{"formula": "Ag₆Au₂Mn", "sg": "C2/m, monoclinic", "case": "(100) slab, thickness t = 11.7 Å", "xc": "HSE06 hybrid DFT", "computed band gap E_g [eV]": 0.00}
{"formula": "Cu₂CoSc₃", "sg": "Cmmm, orthorhombic", "xc": "HSE12s", "average DOS within approximately ±0.2 eV of the Fermi level [states/eV per atom]": 0.669, "spin polarization around the Fermi energy [%]": -13.74, "largest local magnetic moment (spin contribution) [Bohr magnetons]": 1.754}
{"formula": "Mo₂Ta₃", "sg": "I4/mmm, tetragonal", "case": "(110) slab, thickness t = 4.5 Å", "xc": "N12", "work function φ [eV]": 4.28}
{"formula": "BSe", "case": "Si_B center in a sheet, 1 in every 32 substituted", "xc": "HSE06 hybrid DFT", "remark": "doubtful", "work function φ [eV]": 2.59}